DFT results

According to LAK on r2SCAN geometries, an O atom (bonded to 2 In and 2 Ga; 3.37 Å from the defect) at an O vacancy (charge +2; the missing O was bonded to 2 In, 1 Ga and 1 Zn; nearest metals In at 2.3 Å, Zn at 2.4 Å, In at 2.5 Å, Ga at 2.8 Å and Zn at 3.3 Å) in amorphous InGaZnO4 (remark: such values missed their lab check; a learned potential made the glass) has a ¹⁷O quadrupolar coupling constant C_Q of -2.18 MHz.